First-principles data

crystal  space group  system  theory  remark  result
TiSi  #62  lithium on the silicon site  RPBE on r²SCAN geometries  not checked against measurements  heat of solution of lithium (references: bulk Li and bulk Si) 1.98 eV
B1 MgO  -  scandium on the magnesium site paired with an oxygen monovacancy, lowest-energy configuration for each charge state  DFT-HSE06  not checked against measurements  shift of the defect formation energy on -1.5% hydrostatic volume change, q = +1, Fermi level pinned at the valence band maximum 96 meV; shift of the defect formation energy on +1.5% hydrostatic volume change, q = +1, Fermi level pinned at the valence band maximum -96 meV; E_f(ε) − E_f(0) for charge state q = +1 with E_F at the VBM, biaxial strain ε = -2% in the (001) plane, most favorable orientation 208 meV; E_f(ε) − E_f(0) for charge state q = +1 with E_F at the VBM, biaxial strain ε = +2% in the (001) plane, most favorable orientation -156 meV; ΔE_form (-1% strain, uniaxial stress ∥ [110], q = +1, E_F at VBM, most stable orientation) 70 meV; ΔE_form (+1% strain, uniaxial stress ∥ [110], q = +1, E_F at VBM, most stable orientation) 1 meV
α-cristobalite SiO₂(101) surface with 4.9 single silanol groups per nm²  -  band of the rock of CH3 bonded to C (mixed with the C-C stretch of CH3 bonded to C; 2 modes per cell) at the reacting site before the step O-Ru(EtCp)* + N2H4 → O-Ru(NHNH2)* + EtCpH (earlier: Ru(EtCp)(dmpd) binds at O-H and loses dmpd as Hdmpd; dmpd = 2,4-dimethylpentadienyl), cell area 1.6 nm²  DFT-PBEsol  not checked against measurements; another conformer than in r2SCAN+rVV10; rough, from few k-points  I_IR per cell (in-plane, x + y) 2.5 km/mol
amorphous HfO2 with 6.7 OH per nm²  -  reaction O-H* + TaCl5 → O-TaCl4* + HCl (first ligand exchange), 1.19 nm² cell  RPBE//r²SCAN+rVV10  r2SCAN+rVV10 missed its lab check on barriers; a higher saddle may lie on the way; one patch of a glass that a learned potential made; the saddle covers only a later part of the step; the saddle may be that of another motion  activation barrier, largest rise from a minimum to a saddle 0.69 eV; ΔE‡ measured from the infinitely separated reactants -0.13 eV; overall kinetic barrier for reaction and desorption (largest cumulative climb between any state and a later one) 0.69 eV
otherwise H-passivated (110) surface of Si  -  band of the Si-H stretch of SiH bonded to three Si (one mode per cell) at the reacting site after the step Si2H6(g) → SiH3* + SiH3* (at two bonded surface atoms (bare Si and bare Ge)), cell area 1.3 nm²  rev-vdW-DF2  the product may have lower forms  average interatomic distance in the bonds that stretch 1.503 Å
α-Al2O3  R-3c  C on O's site next to Si on Al's site, in its lowest form at each charge  DFT-HSE06  not checked against measurements  relaxation volume in charge state 0 2.7 Å3
o-Hf₀.₅Zr₀.₅O₂(100) on a-SiO₂  -  Zr atom (bonded to 6 O at 2.09 to 2.44 Å and 1 Cl at 2.45 Å; bonded to the added Cl; 1.8 Å into the orthorhombic Hf0.5Zr0.5O2 from the interface) at an O vacancy with added Cl (charge -1; 0.6 Å into the orthorhombic Hf0.5Zr0.5O2 from the interface) in a stack  DFT-HSE06  one small model of the interface; the alloy is an ordered stand-in  ground-state intrinsic atomic orbital charge q_IAO of Zr 1.13 e
Ag  #225  free-standing (111) nanofilm (thickness 1.19 nm), thickness: 5 atomic layers, top-side adsorbate: ordered N at 6.9 atoms/nm², temperature: 300 K, transport direction: [12̄1]  PBEsol on rescaled r²SCAN geometries  not checked against measurements; functionals differ widely on its moments  ballistic conductance per unit width for a Fermi level shift of -0.2 eV 10.2 G₀/nm; ballistic conductance per unit width for a Fermi level shift of -0.1 eV 10.1 G₀/nm; ballistic conductance per unit width for a Fermi level shift of +0.1 eV 7.92 G₀/nm; ballistic conductance per unit width for a Fermi level shift of +0.2 eV 8.45 G₀/nm
amorphous In-Ga-Zn oxide (In:Ga:Zn = 2:1:1)  -  O atom (neighbours Ga at 1.80 Å (which has 4 O), Zn at 2.07 Å (5 O), In at 2.12 Å (5 O)), defect-free, quenched sample 6, 1 eV broadening, energy scale calibrated to ZnO's measured peak  LAK with a full core hole on r²SCAN geometries  not checked against measurements; a learned potential made the glass  peak absorption cross section at the oxygen K edge (1st peak out of 2) 1.20 Mb; maximum cross-section σ_max of O K-edge absorption peak 2 of 2 0.70 Mb
Ni2Al3  P-3m1  C at a vacancy of Ni near Ni on Al's site, replacing one 2d Al atom  RPBE  not checked against measurements  formation energy relative to that of off-center C on Al's site, at the 2d Al site -0.26 eV
sinoite (Si₂N₂O)  -  phosphorus on the silicon site paired with phosphorus on the silicon site, charge -1, spin 1/2, about C1 symmetry, nucleus: Si with 1 O at 1.63 Å and 3 N at 1.71 to 1.74 Å, 2.98 Å from the atom with the most spin  DFT-HSE06  this charge is never the stable one; the isotropic part lacks core polarization  ²⁹Si principal hyperfine coupling constant (smallest in magnitude) -52.3 MHz; ²⁹Si hyperfine parameter A_2 (principal values ordered by magnitude) -52.7 MHz; silicon-29 hyperfine interaction along the principal axis of strongest coupling -60.5 MHz
gaseous Mo(PH3)  -  name: (phosphine)molybdenum  r²SCAN-D4//ωB97X-D3(BJ)  not checked against measurements  VDE of the anionic complex of weakly interacting fragments 0.40 eV
face-centered cubic Au  -  Cᵢ diffusion, path: the lowest for long-range travel  RPBE  the same calculation in PBEsol missed its lab check  lowest principal component of the activation elastic dipole tensor, transition state minus the orientation average of the ground state (positive if the crystal expands) -3.3 eV; second-largest eigenvalue of the migration dipole tensor P_sad − ⟨P_gs⟩, ground state averaged over its orientations, positive sign for dilation 0.6 eV; max. principal value of the migration dipole tensor, transition state minus orientational average of the ground state (> 0 for expansion) 0.6 eV
amorphous Ga-Zn oxide (Ga:Zn = 1:5)  -  O atom (bonded to 1 Ga and 3 Zn; 3.32 Å from the defect) at interstitial H (charge -1; as a hydroxyl; nearest metals Zn at 2.3 Å, Zn at 2.4 Å, Zn at 2.6 Å, Ga at 2.6 Å and Zn at 2.6 Å)  DFT-r2SCAN  not checked against measurements; a learned potential made the glass; metals trap two of the electrons, and in HSE06 such forms are almost never as stable as charge +1; includes a lasting rearrangement of the glass; without the cell's charged background, about 0.2 eV higher per unit of positive charge; with the core hole its sign may differ  O 1s binding energy shift in the initial-state approximation, relative to the O mean in the pristine film 0.42 eV; ΔE_B(O 1s, initial state) with respect to the same site in the defect-free cell -0.30 eV
Al(CH3CH(CH2)CH3)3 adsorbed on Al-terminated RuAl(100) precovered with 6.2 CO per nm²  -  surface cell area 1.61 nm²  rev-vdW-DF2  this method missed its lab check on clean surfaces; the layer rearranges into a higher form than its reference, and a lower one may exist; an adsorbed state may be short-lived  adsorption energy E_ads (negative = bound) -1.59 eV
bare RuO2(110)  -  ordered monolayer of the thiol C6H6S (R-SH → RS* + H*, R = phenyl, H* on a surface anion), 2.55 molecules per nm², 1 per cell  r²SCAN+rVV10 on rev-vdW-DF2 geometries  not checked against measurements; r2SCAN+rVV10's magnetism here may be an artefact; without spin, though the layer may be magnetic  SAM formation energy per molecule vs the unfunctionalized surface and gas-phase precursor (negative if exothermic) -2.78 eV
Cd  #194  decohesion between adjacent (101̄0) planes, split where the atomic layer spacing is 1.71 Å  DFT-r2SCAN  not checked against measurements  unrelaxed cleavage energy (total for both faces) 1.374 J/m²; σ_max of the rigid traction–separation curve 9.52 GPa; opening δ at σ_max 0.51 Å; unrelaxed cleavage energy per broken bond 0.25 eV
ZrSi₂  #63  free-standing (010) nanofilm (thickness 2.48 nm), 16 atomic layers thick, terminated on each side by Si 2.14 Å above the next Zr plane before relaxation, current in the [100] direction at 300 K  PBEsol on rescaled r²SCAN geometries  not checked against measurements  ballistic conductance per unit width G/W 12.5 G₀/nm; area-specific ballistic conductance G_bal/A 0.395 ×10¹⁵ S/m²; conductance per unit cross section relative to bulk in the ballistic limit 1.16; σ/σ_bulk (same constant τ) 0.930
ordered Ga₀.₇₅Al₀.₂₅P  #215  strontium on the gallium site, ordered alloy  DFT-HSE06  not checked against measurements  acceptor ionization energy (0/1-) 0.58 eV; (0/1-) charge transition level below the CBM 1.70 eV
an extra Ni atom in amorphous SiOCN with 11% H  -  charge +2, Fermi level at mid-gap, mean over cells' lowest sites  HSE06 on r²SCAN geometries  not checked against measurements; the glass is a bond-switching model  E_sol vs. isolated Ni atom -0.24 eV
gas-phase ligand-exchange reaction TaH₃Cl₂ + AlH₃ → TaH₄Cl + AlH₂Cl  -  -  PBE0-D3(BJ)//ωB97X-D3(BJ)  not checked against measurements  enthalpy change of the reaction at 298 K 47.4 kJ mol⁻¹
a shorted capacitor of wurtzite AlN (0001) between Pt(111) electrodes  -  8 cation planes thick, fcc Pt strained to fit the film, single domain, with 1/3 F added for each outermost cation at its top interface  TASK on r²SCAN+rVV10 geometries  not checked against measurements; an electrode reconstructed; an interface reacted; such voltages were far off in lab checks, mostly with the wrong sign  built-in voltage (Φ_Bn,top − Φ_Bn,bottom)/q at D = 0 -0.58 V
amorphous In-Ga oxide (In:Ga = 2:1)  -  In atom (with a share of the trapped electrons; neighbours O at 2.07, 2.19, 2.39, 2.43 and 2.49 Å; nearest metal Ga at 2.71 Å; 2.65 Å from the defect) at interstitial H (charge -1; as a hydroxyl; nearest metals Ga at 2.3 Å, Ga at 2.4 Å, In at 2.6 Å, In at 2.8 Å and Ga at 3.0 Å)  DFT-r2SCAN  such values missed their lab check, which had only other elements; a learned potential made the glass; it may ionize in a larger cell; metals trap two of the electrons, and in HSE06 such forms are almost never as stable as charge +1; includes a lasting rearrangement of the glass  indium-115 quadrupolar coupling C_Q -405 MHz; electric field gradient asymmetry parameter 0.82
Mo(CO)₆ on H-precovered Mo(321) (10.8 H/nm²)  -  surface cell area 1.67 nm²  r²SCAN+rVV10//rev-vdW-DF2  the same calculation in rev-vdW-DF2 missed its lab check on clean surfaces; it may split as it lands; an adsorbed state may be short-lived  ΔΔE_ads vs. clean surface (positive = weaker binding) 1.81 eV
gas-phase ligand-exchange reaction ReF₆ + AlH(CH₃)₂ → ReHF₅ + Al(CH₃)₂F  -  -  transition-state theory with Eckart tunneling on PBE0-D3(BJ)//ωB97X-D3(BJ)  not checked against measurements; overstated, as the saddle lies below the reactants; strong spin-orbit coupling is left out  log₁₀ of the second-order rate constant (cm³ molecule⁻¹ s⁻¹) in the infinite-pressure limit at 100 °C -14.2; log₁₀ of the second-order rate constant (cm³ molecule⁻¹ s⁻¹) in the infinite-pressure limit at 200 °C -14.3; log₁₀ of the second-order rate constant (cm³ molecule⁻¹ s⁻¹) in the infinite-pressure limit at 300 °C -14.4; log₁₀ of the second-order rate constant (cm³ molecule⁻¹ s⁻¹) in the infinite-pressure limit at 400 °C -14.4
amorphous In-Ga-Zn-O (In:Ga:Zn = 1:2:1)  -  O atom (bonded to 1 In and 2 Ga at 1.84 to 2.15 Å), pristine structure from quench run 6  HSE06 on r²SCAN geometries  such values missed their lab check; a learned potential made the glass  electric quadrupole coupling constant C_Q of the O-17 nucleus 4.36 MHz
rhombohedral perovskite LaAlO₃  -  iron on the aluminum site, lowest-energy configuration for each charge state  DD-r²SCAN  rough, as the host's stress is far from linear; the spin is unsure; the supercell may bias an open shell's anisotropy; not checked against measurements  lowest principal value of the defect elastic dipole, q = +1, Fermi energy at the valence-band maximum (expansion positive) -0.8 eV; elastic dipole tensor, middle principal component, q = +1, E_F at VBM, positive if the defect expands the lattice -0.3 eV; elastic dipole tensor, max. principal value (q = +1, E_F at VBM, > 0 for expansion) 0.7 eV
gas-phase reaction HfCl3(OPh) → HfCl3 + OPh  -  -  a collision-limit estimate on r²SCAN-D4//PBE0-D3(BJ)  not checked against measurements  log10 of the upper limit to the high-pressure-limit rate constant (s⁻¹) at 200 °C -27.7; log10 of the upper limit to the high-pressure-limit rate constant (s⁻¹) at 300 °C -19.5; log10 of the upper limit to the high-pressure-limit rate constant (s⁻¹) at 400 °C -13.8
amorphous In-Ga-Zn-O (In:Ga:Zn = 5:1:6)  -  O atom (bonded to 2 In and 2 Zn; 2.97 Å from the defect) at an O vacancy holding two H (charge +2; as one H on metal and a hydroxyl; the missing O was bonded to 4 Zn; nearest metals Zn at 1.9 Å, Zn at 1.9 Å, Zn at 2.0 Å, Zn at 2.0 Å and Ga at 3.6 Å)  HSE06 on r²SCAN geometries  such values missed their lab check; a learned potential made the glass  electric quadrupole coupling constant C_Q of the O-17 nucleus 3.10 MHz
wet hydrolysis step breaking the Si–C bond of SiF₃–CH₂Cl, a low-k film cluster model with or without prior plasma exposure  -  associative mechanism, in pure water, 3 extra water molecules treated explicitly  PBE0-D3(BJ)/SMD//B3LYP-D4  this method missed its lab check; no saddle was found, so a constrained structure stands in for it  relative Gibbs energy of TS1 (Si-O formation, 25 °C, separated reactants taken as zero) 22.8 kJ mol⁻¹
an extra Co atom in hydrogenated amorphous silicon carbonitride (SiCN:H) with 21% H  -  charge 0, mean over cells' lowest sites  HSE06 on r²SCAN geometries  not checked against measurements; the glass is a bond-switching model; the guest binds to a flaw of the glass in some cells; the glass settled further in some cells  E_sol vs. isolated Co atom -2.65 eV
am-Ga₂O₃  -  O atom (bonded to 3 Ga at 1.83 to 1.91 Å) (the 5th highest in coupling of 5 such), pristine structure from quench run 5  DFT-r2SCAN  such values missed their lab check; a learned potential made the glass  electric quadrupole coupling constant C_Q of the O-17 nucleus 5.62 MHz; electric field gradient asymmetry parameter 0.15